Simulation summary

[PBEsol] Ca1 Fe1 O6 Si2 (C2/c, no. 15), ferromagnetically ordered: largest single-site spin moment (m_max) = 3.396 μ_B
[MACE-MPA-0 (machine-learned potential)] lithium indium hafnium oxide (LiInHf₂O₆) (R3, no. 146), -1% [0001] uniaxial strain: strain-induced change in total energy = 0.585 meV atom⁻¹, uniaxial normal stress (compression negative) = -1.495 GPa
[PBE] potassium lithium niobium oxide (KLiNb₂O₆) (R3, no. 146), constrained to the LiAgNb₂O₆ lattice: computed minimum direct band gap = 3.732 eV
[PBE] As1 Ga2 In1 N2 (Imm2, no. 44) (remark: doubtful: it includes the strain energy of another functional's geometry): enthalpy of formation = -0.01 eV/atom
[LDA] aluminum antimonide (AlSb) (Pa3̄, no. 205): enthalpy of formation = -0.06 eV/atom [lab value: AlSb (sphalerite, F-43m): formation enthalpy = -12.44 kcal/mol (298 K, extrapolated from 800 K with constant ΔCp, solid-electrolyte emf)]
[PBE0] Cd1 Mg3 O8 Si1 Sn1 (R3m, no. 160): computed band gap Eg = 4.34 eV
[PBE] NaLiTa2O4 (P-3m1), +1.6% biaxial strain in the (0001) plane, other dimensions held: strain-induced change in total energy = 8.213 meV atom⁻¹, mean biaxial stress (tension positive) = 7.834 GPa
[PBE0@PBE] Cd2 S3 Se1 Zn2 (P3m1, no. 156), (0001) biaxial strain, ε = -1.5%: computed band gap Eg = 2.90 eV
[PBEsol] zirconium niobium nitride (ZrNb₂N₃) (Immm, no. 71), (001) biaxial strain, ε = +1%: N(E) within ~0.2 eV of EF = 0.408 states/eV per atom, strain-induced change in total energy = 3.651 meV atom⁻¹, mean biaxial stress (tension positive) = 5.332 GPa
[PBE] Al2 Co1 Ge1 Ni2 (P4mm, no. 99), -2.4% [110] uniaxial strain: magnetic moment = 0.10 μ_B/atom
[MACE-MPA-0 (machine-learned potential)] scandium indium aluminum nitride (Sc₂In₂AlN₅) (R3m, no. 160): mean atomic volume = 11.5 Å3/atom
[PBEsol] Co-Fe compound CoFe₃ (P4/mmm, no. 123), +1.5% biaxial strain in (001), no Poisson relaxation: N(E) within ~0.2 eV of EF = 0.597 states/eV per atom, Fermi-surface average of vF = 3.463 10⁵ m/s, near-EF spin polarization = -12.03 %, largest single-site spin moment (m_max) = 2.571 μ_B, mean biaxial stress (tension positive) = 6.326 GPa
[r2SCAN] barium strontium zirconium oxide (BaSrZr₂O₆) (P4/mmm, no. 123): enthalpy of formation = -3.62 eV/atom
[MACE-MPA-0 (machine-learned potential)] YGaN2 (Cm): enthalpy of formation = -0.92 eV/atom
[mBJ] Ge2 S1 Se3 Sn2 (Pm, no. 6), strained +1.8% in shear between [010] and [001]: hole effective mass (harmonic mean over directions) = 0.417 mₑ
[r²SCAN0] Pb1 Se1 Te1 Zn1 (R3m, no. 160), constrained to the CdZnSeTe lattice: computed band gap Eg = 1.57 eV